{"formula": "Ba2Mg4GaGe3", "sg": "P-4m2", "xc": "r²SCAN", "R at λ = 450 nm [%]": 47, "R at λ = 550 nm [%]": 40, "R at λ = 633 nm [%]": 36, "R at λ = 650 nm [%]": 36}
{"formula": "Ba3Ni4Ga2", "sg": "C2/m", "xc": "r²SCAN", "R at λ = 450 nm [%]": 50, "R at λ = 550 nm [%]": 51, "R at λ = 633 nm [%]": 52, "R at λ = 650 nm [%]": 52}
{"formula": "Rh3AuB", "sg": "R-3m", "xc": "r²SCAN", "R at λ = 450 nm [%]": 58, "R at λ = 550 nm [%]": 66, "R at λ = 633 nm [%]": 68, "R at λ = 650 nm [%]": 68}
{"formula": "ThNiPH", "sg": "P4/nmm", "xc": "r²SCAN", "R at λ = 450 nm [%]": 43, "R at λ = 550 nm [%]": 53, "R at λ = 633 nm [%]": 60, "R at λ = 650 nm [%]": 60}
{"formula": "CaRh3SnSi", "sg": "P-6m2", "xc": "r²SCAN", "R at λ = 450 nm [%]": 49, "R at λ = 550 nm [%]": 63, "R at λ = 633 nm [%]": 65, "R at λ = 650 nm [%]": 64}
{"formula": "ScPtGaSi", "sg": "Cmc21", "xc": "r²SCAN", "R at λ = 450 nm [%]": 51, "R at λ = 550 nm [%]": 52, "R at λ = 633 nm [%]": 53, "R at λ = 650 nm [%]": 53}
{"formula": "stannite Cu2HgGeTe4", "xc": "r²SCAN+rVV10", "R at λ = 450 nm [%]": 35, "R at λ = 550 nm [%]": 32, "R at λ = 633 nm [%]": 35, "R at λ = 650 nm [%]": 34}
{"formula": "Ca3Ir2Ge4", "sg": "C2/m", "xc": "r²SCAN", "R at λ = 450 nm [%]": 43, "R at λ = 550 nm [%]": 44, "R at λ = 633 nm [%]": 43, "R at λ = 650 nm [%]": 44}
{"formula": "ZrTa5", "sg": "Cmmm", "xc": "r²SCAN", "R at λ = 450 nm [%]": 42, "R at λ = 550 nm [%]": 38, "R at λ = 633 nm [%]": 62, "R at λ = 650 nm [%]": 67}
{"formula": "DyIr2Si2", "sg": "I4/mmm", "xc": "r²SCAN", "R at λ = 450 nm [%]": 44, "R at λ = 550 nm [%]": 46, "R at λ = 633 nm [%]": 51, "R at λ = 650 nm [%]": 52}
{"formula": "Mg5Sn6", "sg": "Immm", "xc": "r²SCAN", "R at λ = 450 nm [%]": 45, "R at λ = 550 nm [%]": 87, "R at λ = 633 nm [%]": 93, "R at λ = 650 nm [%]": 93}
{"formula": "ReB2-type RuB2", "sg": "P63/mmc", "xc": "r²SCAN", "R at λ = 450 nm [%]": 41, "R at λ = 550 nm [%]": 48, "R at λ = 633 nm [%]": 48, "R at λ = 650 nm [%]": 48}